Task: estimate the LAK on r2SCAN geometries result for an In atom (bonded to 6 O; to 5 O without the defect; 2.83 Å from the defect) at an O vacancy holding one H (charge -1; as H on metal; the missing O was bonded to 2 In and 1 Ga; nearest metals In at 1.9 Å, In at 1.9 Å, Ga at 1.9 Å, In at 3.3 Å and Ga at 3.5 Å) in amorphous In-Ga oxide (In:Ga = 1:2) (remark: such values missed their lab check, which had only other elements; a learned potential made the glass; metals trap two of the electrons, and in HSE06 such forms are almost never as stable as charge +1).
Answer: quadrupole coupling constant C_Q of ¹¹⁵In 274 MHz

Q: What does r2SCAN with semicore states give for an In atom (bonded to 5 O at 2.05 to 2.19 Å) (the higher in coupling of 2 such) in a-In–Ga–Zn–O with cation ratio In:Ga:Zn = 4:1:1 (undefected host, quenched structure no. 5) (remark: such values missed their lab check, which had only other elements; a learned potential made the glass)?
A: The quadrupole coupling constant C_Q of ¹¹⁵In is 271 MHz.

Q: What does r2SCAN meta-GGA give for an In atom (bonded to 6 O; 2.54 Å from the defect) at interstitial H (charge +1; as a hydroxyl; nearest metals Zn at 2.2 Å, In at 2.5 Å, Zn at 2.5 Å, In at 2.5 Å and In at 2.6 Å) in a-In–Ga–Zn–O with cation ratio In:Ga:Zn = 5:1:6 (remark: such values missed their lab check, which had only other elements; a learned potential made the glass)?
A: The quadrupole coupling constant C_Q of ¹¹⁵In is 153 MHz and the electric field gradient asymmetry parameter is 0.52.

Task: estimate the r2SCAN meta-GGA result for an In atom (with a share of the trapped electrons; neighbours O at 2.06, 2.14 and 2.16 Å; nearest metal Zn at 2.99 Å; 1.23 Å from the defect) at an O vacancy (charge 0; the missing O was bonded to 3 In and 1 Zn; nearest metals In at 1.2 Å, In at 2.2 Å, In at 2.4 Å, Zn at 2.6 Å and In at 3.6 Å) in amorphous oxide of In and Zn in the atomic ratio 2:1 (remark: such values missed their lab check, which had only other elements; a learned potential made the glass; it may ionize in a larger cell).
Answer: quadrupole coupling constant C_Q of ¹¹⁵In -233 MHz and electric field gradient asymmetry parameter 0.81